First-principles data

## α-GaN, lanthanum-for-gallium substitution (La_Ga), defect charge +1, spin magnetic moment 1 μ_B
PBEsol results
remark: rough, as its electronic state depends on the k-points
nearest-neighbor La–N distance: 2.26 angstrom
La–N distance (2nd to 3rd nearest N atoms): 2.26 angstrom
4th shortest La–N interatomic distance: 2.29 angstrom